Formula & Space group & Functional & Incompressibility [GPa] \\
\hline
GaCuNiLa & No. 160 & GGA-PBEsol & 88 \\
HfAu$_2$BaSe$_3$S & No. 1 & r²SCAN & 27 \\
K2PbSnBi2 & P3m1 & LDA & 23 \\
ordered In$_{0.6}$Ga$_{0.4}$As$_{0.8}$P$_{0.2}$ & No. 8 & GGA-PBEsol & 62 \\
Zn5SeTe4 & R3m & PET-OMat-S (machine-learned potential) & 45 \\
CdPbSTe & No. 8 & GGA-PBEsol & 58 \\
ordered Mg$_{0.8}$Zn$_{0.2}$Se & No. 119 & PET-OMat-S (machine-learned potential) & 46 \\
Co2NiAl2 & R3m & GGA-PBEsol & 183 \\